DFT results

ZrC (zirconium carbide) (Fm-3m), under [100] uniaxial tensile stress | r²SCAN (remark: past the first instability in r2SCAN) | lateral strain ε_lat parallel to [010] at 25% axial extension: -2.7 % | lateral strain ε_lat parallel to [010] at 27.5% axial extension: -2.9 %
PtAl2 (platinum dialuminide) (Fm-3m), C1 (fluorite) structure, pulled along [100] with a hydrostatic tensile preload held at 2 GPa, other stresses relaxed, stress and strain net of the preload | r²SCAN (remark: past the first instability in r2SCAN) | lateral strain ε_lat parallel to [010] at 25% axial extension: -8.1 % | lateral strain ε_lat parallel to [010] at 27.5% axial extension: -8.6 % | lateral strain ε_lat parallel to [010] at 30% axial extension: -9.1 % | lateral strain ε_lat parallel to [010] at 32.5% axial extension: -9.6 % | lateral strain ε_lat parallel to [010] at 35% axial extension: -9.8 % | lateral strain ε_lat parallel to [010] at 37.5% axial extension: -10.2 %
CdSe (cadmium selenide) (F-43m), under [111] uniaxial tensile stress | r²SCAN | transverse strain ε⊥ orthogonal to [1-10] and the load under an applied tensile strain of 15%: -3.3 % | transverse strain ε⊥ orthogonal to [1-10] and the load under an applied tensile strain of 16.4%: -3.3 % | transverse strain ε⊥ orthogonal to [1-10] and the load under an applied tensile strain of 17.5%: -3.3 % | transverse strain ε⊥ orthogonal to [1-10] and the load under an applied tensile strain of 18.1%: -3.1 % | transverse strain ε⊥ orthogonal to [1-10] and the load under an applied tensile strain of 18.8%: -3.0 % | transverse strain ε⊥ orthogonal to [1-10] and the load under an applied tensile strain of 20%: -2.6 %
Mo (molybdenum) (Im-3m), ordered substitutional alloy with Se occupying 1/16 of the Mo sites, neutral Mo15Se supercell, space group Pm-3m, uniaxial tension along [100], transverse stresses relaxed | r²SCAN | lateral strain ε_lat parallel to [010] at 13.3% axial extension: -4.0 % | lateral strain ε_lat parallel to [010] at 15% axial extension: -4.6 % | lateral strain ε_lat parallel to [010] at 17.5% axial extension: -5.9 %
Si2N2O (disilicon dinitride oxide) (Cmc21), sinoite structure, axes c < b < a, uniaxial tension along [010], other stresses relaxed | r²SCAN | transverse strain ε⊥ orthogonal to [100] and the load under an applied tensile strain of 1%: -0.1 % | transverse strain ε⊥ orthogonal to [100] and the load under an applied tensile strain of 2.5%: -0.2 % | transverse strain ε⊥ orthogonal to [100] and the load under an applied tensile strain of 5%: -0.5 % | transverse strain ε⊥ orthogonal to [100] and the load under an applied tensile strain of 7.5%: -0.9 % | transverse strain ε⊥ orthogonal to [100] and the load under an applied tensile strain of 10%: -1.4 % | transverse strain ε⊥ orthogonal to [100] and the load under an applied tensile strain of 12.5%: -2.0 %
P (phosphorus) (Cmce), black phosphorus structure, a < c < b, uniaxial tension along [010], other stresses relaxed | r2SCAN+rVV10 | lateral strain ε_lat parallel to [100] at 1% axial extension: 0.0 % | lateral strain ε_lat parallel to [100] at 2.5% axial extension: -0.1 % | lateral strain ε_lat parallel to [100] at 5% axial extension: -0.2 %
CuAl2 (I4/mcm), C16 structure, in tension along [110], other stresses relaxed | r²SCAN | lateral strain ε_lat parallel to [001] at 1% axial extension: -0.3 % | lateral strain ε_lat parallel to [001] at 2.5% axial extension: -0.6 %
Ti2AlN (P63/mmc), MAX-phase structure, in tension along [0001], other stresses relaxed | r²SCAN | lateral strain ε_lat parallel to [2-1-10] at 15% axial extension: -1.9 % | lateral strain ε_lat parallel to [2-1-10] at 17.5% axial extension: -2.0 % | lateral strain ε_lat parallel to [2-1-10] at 20% axial extension: -2.1 % | lateral strain ε_lat parallel to [2-1-10] at 22.5% axial extension: -2.1 % | lateral strain ε_lat parallel to [2-1-10] at 25% axial extension: -2.2 %
GaSb (gallium antimonide) (F-43m), under [211] uniaxial tensile stress | r²SCAN | transverse strain ε⊥ orthogonal to [01-1] and the load under an applied tensile strain of 15%: -2.7 % | transverse strain ε⊥ orthogonal to [01-1] and the load under an applied tensile strain of 17.5%: -3.2 % | transverse strain ε⊥ orthogonal to [01-1] and the load under an applied tensile strain of 19.1%: -3.4 % | transverse strain ε⊥ orthogonal to [01-1] and the load under an applied tensile strain of 20%: -3.5 % | transverse strain ε⊥ orthogonal to [01-1] and the load under an applied tensile strain of 21.2%: -3.8 % | transverse strain ε⊥ orthogonal to [01-1] and the load under an applied tensile strain of 22.5%: -3.8 %
ZnS (zinc sulfide) (F-43m), under [100] uniaxial tensile stress | r²SCAN (remark: past the first instability in r2SCAN) | transverse strain ε⊥ orthogonal to [010] and the load under an applied tensile strain of 47.5%: -8.3 % | transverse strain ε⊥ orthogonal to [010] and the load under an applied tensile strain of 50%: -8.5 % | transverse strain ε⊥ orthogonal to [010] and the load under an applied tensile strain of 52.5%: -8.7 % | transverse strain ε⊥ orthogonal to [010] and the load under an applied tensile strain of 55%: -9.2 % | transverse strain ε⊥ orthogonal to [010] and the load under an applied tensile strain of 57.5%: -10.1 %
Al3Ni2 (P-3m1), Ni2Al3-type (D5₁₃), [2-1-10] uniaxial-stress tension | r²SCAN | lateral strain ε_lat parallel to [01-10] at 1% axial extension: -0.3 % | lateral strain ε_lat parallel to [01-10] at 2.5% axial extension: -0.7 % | lateral strain ε_lat parallel to [01-10] at 5% axial extension: -1.2 % | lateral strain ε_lat parallel to [01-10] at 7.5% axial extension: -1.6 % | lateral strain ε_lat parallel to [01-10] at 10% axial extension: -2.0 % | lateral strain ε_lat parallel to [01-10] at 12.5% axial extension: -2.4 %
SnO2 (P42/mnm), rutile-type structure, in tension along [100], other stresses relaxed | r²SCAN | transverse strain ε⊥ orthogonal to [010] and the load under an applied tensile strain of 1%: -0.1 % | transverse strain ε⊥ orthogonal to [010] and the load under an applied tensile strain of 2.5%: -0.3 % | transverse strain ε⊥ orthogonal to [010] and the load under an applied tensile strain of 5%: -0.7 % | transverse strain ε⊥ orthogonal to [010] and the load under an applied tensile strain of 7.5%: -1.1 % | transverse strain ε⊥ orthogonal to [010] and the load under an applied tensile strain of 10%: -1.5 % | transverse strain ε⊥ orthogonal to [010] and the load under an applied tensile strain of 12.5%: -1.8 %
BAs (boron arsenide) (F-43m), uniaxial tension along [100] superimposed on a constant hydrostatic tensile stress of 2 GPa, other stress components relaxed, stress and strain relative to the hydrostatic state | r²SCAN | lateral strain ε_lat parallel to [010] at 1% axial extension: -0.2 % | lateral strain ε_lat parallel to [010] at 2.5% axial extension: -0.4 % | lateral strain ε_lat parallel to [010] at 5% axial extension: -0.7 % | lateral strain ε_lat parallel to [010] at 7.5% axial extension: -0.9 % | lateral strain ε_lat parallel to [010] at 10% axial extension: -1.1 % | lateral strain ε_lat parallel to [010] at 12.5% axial extension: -1.2 %
Ru (ruthenium) (P63/mmc), ordered substitutional alloy with Nb occupying 1/16 of the Ru sites, charge-neutral Ru15Nb cell with P-6m2 symmetry, under [0001] uniaxial tensile stress, remaining stresses zero | r²SCAN | lateral strain ε_lat parallel to [2-1-10] at 11.1% axial extension: -2.0 % | lateral strain ε_lat parallel to [2-1-10] at 12.5% axial extension: -2.3 % | lateral strain ε_lat parallel to [2-1-10] at 15% axial extension: -2.8 %
HfO2 (hafnium oxide) (Pca21), polar orthorhombic cell, lattice parameters b < c < a, [100] uniaxial tension, remaining stresses fully relaxed | r²SCAN | lateral strain ε_lat parallel to [010] at 1% axial extension: -0.3 % | lateral strain ε_lat parallel to [010] at 2.5% axial extension: -0.7 % | lateral strain ε_lat parallel to [010] at 3.8% axial extension: -1.0 % | lateral strain ε_lat parallel to [010] at 4.4% axial extension: -1.1 % | lateral strain ε_lat parallel to [010] at 5% axial extension: -1.1 %
RhAl (rhodium aluminide) (Pm-3m), under [110] uniaxial tensile stress | r²SCAN (remark: past the first instability in r2SCAN) | lateral strain ε_lat parallel to [001] at 10% axial extension: -1.8 % | lateral strain ε_lat parallel to [001] at 12.5% axial extension: -2.0 % | lateral strain ε_lat parallel to [001] at 15% axial extension: -2.1 % | lateral strain ε_lat parallel to [001] at 17.5% axial extension: -2.2 % | lateral strain ε_lat parallel to [001] at 20% axial extension: -2.2 % | lateral strain ε_lat parallel to [001] at 22.5% axial extension: -2.2 %
HfN (hafnium nitride) (Fm-3m), under [110] uniaxial tensile stress | r²SCAN (remark: past the first instability in r2SCAN) | transverse strain ε⊥ orthogonal to [001] and the load under an applied tensile strain of 35%: -5.9 % | transverse strain ε⊥ orthogonal to [001] and the load under an applied tensile strain of 37.5%: -5.6 % | transverse strain ε⊥ orthogonal to [001] and the load under an applied tensile strain of 40%: -5.4 % | transverse strain ε⊥ orthogonal to [001] and the load under an applied tensile strain of 42.5%: -5.1 % | transverse strain ε⊥ orthogonal to [001] and the load under an applied tensile strain of 45%: -4.8 %
GaN (gallium nitride) (F-43m), under [111] uniaxial tensile stress | r²SCAN | transverse strain ε⊥ orthogonal to [1-10] and the load under an applied tensile strain of 1%: -0.2 % | transverse strain ε⊥ orthogonal to [1-10] and the load under an applied tensile strain of 2.5%: -0.4 % | transverse strain ε⊥ orthogonal to [1-10] and the load under an applied tensile strain of 5%: -0.8 % | transverse strain ε⊥ orthogonal to [1-10] and the load under an applied tensile strain of 7.5%: -1.0 % | transverse strain ε⊥ orthogonal to [1-10] and the load under an applied tensile strain of 10%: -1.2 % | transverse strain ε⊥ orthogonal to [1-10] and the load under an applied tensile strain of 12.5%: -1.2 %
GaAs (gallium arsenide) (F-43m), ordered substitutional alloy with Se occupying 1/8 of the As sites, charge-neutral Ga8As7Se cell with F-43m symmetry, under [111] uniaxial tensile stress, remaining stresses zero | r²SCAN | transverse strain ε⊥ orthogonal to [1-10] and the load under an applied tensile strain of 13.2%: -2.1 % | transverse strain ε⊥ orthogonal to [1-10] and the load under an applied tensile strain of 13.8%: -2.1 % | transverse strain ε⊥ orthogonal to [1-10] and the load under an applied tensile strain of 14.4%: -2.1 % | transverse strain ε⊥ orthogonal to [1-10] and the load under an applied tensile strain of 15%: -2.1 %
ZrN (zirconium nitride) (Fm-3m), under [210] uniaxial tensile stress | r²SCAN | lateral strain ε_lat parallel to [001] at 15% axial extension: -2.2 % | lateral strain ε_lat parallel to [001] at 17.5% axial extension: -2.5 % | lateral strain ε_lat parallel to [001] at 20% axial extension: -2.8 %
VAl3 (vanadium trialuminide) (I4/mmm), D0₂₂, [001] uniaxial-stress tension (transverse and shear stresses zero) | r²SCAN (remark: run without spin, though a magnetic state lies lower at the highest stress) | lateral strain ε_lat parallel to [100] at 15% axial extension: -1.1 %
TiN (Fm-3m), ordered alloy with Si on 1 of 8 Ti sites, neutral Ti7SiN8 cell of symmetry Fm-3m, in tension along [100], other stresses relaxed | r²SCAN | transverse strain ε⊥ orthogonal to [010] and the load under an applied tensile strain of 1%: -0.2 % | transverse strain ε⊥ orthogonal to [010] and the load under an applied tensile strain of 2.5%: -0.4 % | transverse strain ε⊥ orthogonal to [010] and the load under an applied tensile strain of 5%: -0.8 % | transverse strain ε⊥ orthogonal to [010] and the load under an applied tensile strain of 7.5%: -1.2 % | transverse strain ε⊥ orthogonal to [010] and the load under an applied tensile strain of 10%: -1.5 % | transverse strain ε⊥ orthogonal to [010] and the load under an applied tensile strain of 12.5%: -1.8 %
Al3Sc (Pm-3m), L12 structure, under a constant hydrostatic pressure of 4 GPa, in tension along [100], other stresses relaxed, stress and strain counted from the hydrostatic state | r²SCAN (remark: past the first instability in r2SCAN) | lateral strain ε_lat parallel to [010] at 30% axial extension: -3.8 % | lateral strain ε_lat parallel to [010] at 32.5% axial extension: -4.0 % | lateral strain ε_lat parallel to [010] at 35% axial extension: -4.4 %
Cu (copper) (Fm-3m), ordered substitutional alloy with Au occupying 1/16 of the Cu sites, neutral Cu15Au cell of space group Im-3m, uniaxial tension along [110], other stress components relaxed | r²SCAN | lateral strain ε_lat parallel to [001] at 1% axial extension: -0.8 % | lateral strain ε_lat parallel to [001] at 2.5% axial extension: -2.1 % | lateral strain ε_lat parallel to [001] at 5% axial extension: -4.3 % | lateral strain ε_lat parallel to [001] at 6.2% axial extension: -5.6 % | lateral strain ε_lat parallel to [001] at 7.5% axial extension: -6.9 % | lateral strain ε_lat parallel to [001] at 8.8% axial extension: -8.3 %
MgAl2O4 (magnesium aluminate) (Fd-3m), spinel, [110] tension, all other stress components relaxed | r²SCAN (remark: past the first instability in r2SCAN) | lateral strain ε_lat parallel to [001] at 32.5% axial extension: -18.2 % | lateral strain ε_lat parallel to [001] at 35% axial extension: -18.7 % | lateral strain ε_lat parallel to [001] at 37.5% axial extension: -19.2 % | lateral strain ε_lat parallel to [001] at 40% axial extension: -19.5 %
TaAl3 (tantalum trialuminide) (I4/mmm), D0₂₂ type, tensile loading along [001] superimposed on 4 GPa hydrostatic pressure held fixed, remaining stresses relaxed, stress and strain referred to the pressurized reference state | r²SCAN | transverse strain ε⊥ orthogonal to [100] and the load under an applied tensile strain of 1%: -0.2 % | transverse strain ε⊥ orthogonal to [100] and the load under an applied tensile strain of 2.5%: -0.4 % | transverse strain ε⊥ orthogonal to [100] and the load under an applied tensile strain of 5%: -0.7 % | transverse strain ε⊥ orthogonal to [100] and the load under an applied tensile strain of 7.5%: -1.0 % | transverse strain ε⊥ orthogonal to [100] and the load under an applied tensile strain of 10%: -1.2 % | transverse strain ε⊥ orthogonal to [100] and the load under an applied tensile strain of 12.5%: -1.3 %
InAs (indium arsenide) (F-43m), uniaxial tension along [100] superimposed on a constant hydrostatic tensile stress of 2 GPa, other stress components relaxed, stress and strain relative to the hydrostatic state | r²SCAN | lateral strain ε_lat parallel to [010] at 15% axial extension: -3.6 % | lateral strain ε_lat parallel to [010] at 17.5% axial extension: -4.0 % | lateral strain ε_lat parallel to [010] at 20% axial extension: -4.3 % | lateral strain ε_lat parallel to [010] at 22.5% axial extension: -4.7 % | lateral strain ε_lat parallel to [010] at 25% axial extension: -5.0 % | lateral strain ε_lat parallel to [010] at 27.5% axial extension: -5.3 %
ScN (scandium nitride) (Fm-3m), under [110] uniaxial tensile stress | r²SCAN (remark: past the first instability in r2SCAN) | transverse strain ε⊥ orthogonal to [001] and the load under an applied tensile strain of 22.5%: 0.6 % | transverse strain ε⊥ orthogonal to [001] and the load under an applied tensile strain of 25%: 1.0 % | transverse strain ε⊥ orthogonal to [001] and the load under an applied tensile strain of 27.5%: 1.4 % | transverse strain ε⊥ orthogonal to [001] and the load under an applied tensile strain of 30%: 1.8 % | transverse strain ε⊥ orthogonal to [001] and the load under an applied tensile strain of 32.5%: 2.3 % | transverse strain ε⊥ orthogonal to [001] and the load under an applied tensile strain of 35%: 2.8 %
BeO (beryllium oxide) (P63mc), wurtzite, uniaxial tension along [2-1-10], all other stress components relaxed | r²SCAN | lateral strain ε_lat parallel to [0001] at 1% axial extension: -0.1 % | lateral strain ε_lat parallel to [0001] at 2.5% axial extension: -0.3 % | lateral strain ε_lat parallel to [0001] at 5% axial extension: -0.7 % | lateral strain ε_lat parallel to [0001] at 7.5% axial extension: -1.1 % | lateral strain ε_lat parallel to [0001] at 10% axial extension: -1.5 % | lateral strain ε_lat parallel to [0001] at 12.5% axial extension: -1.9 %
Sb2Te3 (antimony telluride) (R-3m), tetradymite structure, stretched along [10-10] under uniaxial stress | r2SCAN+rVV10 (remark: past the first instability in r2SCAN+rVV10) | lateral strain ε_lat parallel to [-12-10] at 20% axial extension: -3.8 % | lateral strain ε_lat parallel to [-12-10] at 22.5% axial extension: -3.9 % | lateral strain ε_lat parallel to [-12-10] at 23.5% axial extension: -4.0 % | lateral strain ε_lat parallel to [-12-10] at 25% axial extension: -4.1 % | lateral strain ε_lat parallel to [-12-10] at 27.5% axial extension: -4.2 %
TiAl (titanium aluminide) (P4/mmm), L1_0 phase at a negative pressure of −2 GPa held constant, pulled along [001], all other stresses relaxed, stress and strain referred to the dilated cell | r²SCAN (remark: past the first instability in r2SCAN) | transverse strain ε⊥ orthogonal to [100] and the load under an applied tensile strain of 5%: -1.4 % | transverse strain ε⊥ orthogonal to [100] and the load under an applied tensile strain of 7.5%: -2.1 % | transverse strain ε⊥ orthogonal to [100] and the load under an applied tensile strain of 10%: -2.7 % | transverse strain ε⊥ orthogonal to [100] and the load under an applied tensile strain of 12.5%: -3.2 % | transverse strain ε⊥ orthogonal to [100] and the load under an applied tensile strain of 15%: -3.7 % | transverse strain ε⊥ orthogonal to [100] and the load under an applied tensile strain of 17.5%: -4.0 %
ZnTe (F-43m), in tension along [110], other stresses relaxed | r²SCAN | lateral strain ε_lat parallel to [001] at 1% axial extension: -0.5 % | lateral strain ε_lat parallel to [001] at 2.5% axial extension: -1.4 % | lateral strain ε_lat parallel to [001] at 5% axial extension: -2.8 % | lateral strain ε_lat parallel to [001] at 7.5% axial extension: -4.3 % | lateral strain ε_lat parallel to [001] at 10% axial extension: -5.7 % | lateral strain ε_lat parallel to [001] at 12.5% axial extension: -7.5 %